{"formula": "Pb2Cd2Sn2TeSe5", "sg": "#8", "xc": "DFT-PBEsol", "alloy formation enthalpy from the Cm parent compounds PbCdSnTe3 and PbCdSnSe3 [meV atom⁻¹]": 2.150}